DFT results

| crystal | system | theory | remark | minimum segregation energy over all sites, relative to a substitutional site in bulk Cu (negative if bound) [eV] |
|---|---|---|---|---|
| sigma-5 (210)[001] symmetric tilt grain boundary in fcc Cu with S impurity | areal solute density 1/0.86 nm⁻² | RPBE | the same calculation in r2SCAN missed its lab check | -0.97 |